Calculated properties

c-boron nitride, N self-interstitial, charge 0, spin 1/2, about D2 symmetry, nucleus: B with 4 N at 1.53 to 1.57 Å, 3.58 Å from the atom with the most spin, mean of 4 alike; r2SCAN on HSE06 geometries; e²qQ/h for ¹¹B 0.20 MHz; Voronoi atomic spin population ρ 0.008 electrons